r2SCAN+rVV10 run on amorphous SiO₂ surface with 4.1 OH groups per nm², band of the bend of OH bonded to Si (mixed with the Si-O stretch of OH bonded to Si; motion of the slab's own bonds; the higher in wavenumber of 2 such; one mode per cell) at the reacting site before the step O-H* + SiHCl3 → O-SiHCl2* + HCl, slab model with a cell area of 1.5 nm² (remark: not checked against measurements; one small patch, and a learned potential made the glass; less sure, as it couples to atoms that were held) finished: infrared intensity per cell for polarization perpendicular to the surface = 79 km/mol
rev-vdW-DF2 run on hydroxylated m-HfO₂(1̄11) with 2.3 terminal and 2.3 bridging OH groups per nm², band of the bend of OH bonded to two Hf (the 3rd highest in wavenumber of 5 such; one mode per cell) at the reacting site before the step O-H* + O-HfCl3* → (O)2HfCl2* + HCl (earlier: HfCl4 binds at O-H and loses Cl as HCl), slab model with a cell area of 1.3 nm² (remark: not checked against measurements) finished: infrared intensity per cell for polarization perpendicular to the surface = 64 km/mol
DFT (PBEsol) run on clean Si(001)-(2×1) surface, band of the symmetric Ge-H stretch of GeH3 bonded to Ge (one mode per cell) at the reacting site after the step GeH4(g) → GeH3* + H* (at neighbouring atoms of two dimers in one row (bare Si and bare Ge)), slab model with a cell area of 2.4 nm² (remark: not checked against measurements; the product may have lower forms) finished: infrared intensity per cell for polarization perpendicular to the surface = 24 km/mol
DFT (PBEsol) run on hydroxylated α-Al₂O₃(0001) (15.3 bridging OH/nm²), band of the bend of OH bonded to two Al (the highest in wavenumber of 3 such; 4 modes per cell) at the reacting site before the step O-H* + O-HfCl3* → (O)2HfCl2* + HCl (earlier: HfCl4 binds at O-H and loses Cl as HCl), slab model with a cell area of 1.4 nm² (remark: not checked against measurements) finished: infrared intensity per cell for polarization perpendicular to the surface = 63 km/mol
rev-vdW-DF2 run on β-Si3N4(0001) with 6.0 NH2 and 6.0 NH per nm², band of the Si-N stretch of NH2 bonded to Hf and Si (mixed with the motion of the slab's own bonds; 4 modes per cell) at the reacting site after the step N-HfCl3* + NH3 → N-HfCl2(NH2)* + HCl (earlier: HfCl4 binds at N-H and loses Cl as HCl), 1.5 nm² cell (remark: not checked against measurements; the product may have lower forms; less sure, as it couples to atoms that were held) finished: infrared intensity per cell for polarization perpendicular to the surface = 67 km/mol
rev-vdW-DF2 run on bare W(110) surface, band of the in-plane vibration of H bonded to three W (the lower in wavenumber of 2 such; one mode per cell) at the reacting site before the step Cl* + H* → HCl (earlier: HCl dissociates at a bond to H), slab model with a cell area of 1.1 nm² (remark: not checked against measurements) finished: infrared intensity per cell for polarization perpendicular to the surface = 0.0 km/mol
r2SCAN+rVV10 run on hydroxylated wurtzite ZnO(0001) (5.6 bridging OH/nm²), band of the Mo-O stretch of O bonded to Mo (one mode per cell) at the reacting site after the step O-H* + MoO2Cl2 → O-MoO2Cl* + HCl, slab model with a cell area of 1.1 nm² (remark: not checked against measurements; the slab has an unscreened polarization field; the product may have lower forms) finished: infrared intensity per cell for polarization perpendicular to the surface = 120 km/mol
r2SCAN+rVV10 run on bare Ru(0001) surface, band of the antisymmetric Ru-S stretch of S bonded to C and three Ru (one mode per cell) at the reacting site after the step EtSH → SEt* + H* (EtSH dissociates at a bond to H), slab model with a cell area of 1.0 nm² (remark: not checked against measurements; the product may have lower forms) finished: infrared intensity per cell for polarization perpendicular to the surface = 0.0 km/mol
r2SCAN+rVV10 run on Ge(111) with an adlayer of H, band of the Ge-H stretch of GeH bonded to three Ge (one mode per cell) at the reacting site before the step GeH3(g) + H* → GeH4(g) (at a surface Ge atom), slab model with a cell area of 1.2 nm² (remark: not checked against measurements; this method's intensities are noisy on Si and Ge, and weak ones by twofold or more) finished: infrared intensity per cell for polarization perpendicular to the surface = 27 km/mol
DFT (PBEsol) run on AlN(101̄0) fully covered with Al–NH₂ and N–H groups (one adsorbate per top-layer Al or N), band of the Al-N stretch of NH2 bonded to Al (mixed with the motion of the slab's own bonds; one mode per cell) at the reacting site after the step N-H* + Hf(NMe2)4 → N-Hf(NMe2)3* + HNMe2, slab model with a cell area of 0.9 nm² (remark: not checked against measurements; the product may have lower forms; rough, from few k-points) finished: in-plane IR intensity per cell (x + y) = 4.8 km/mol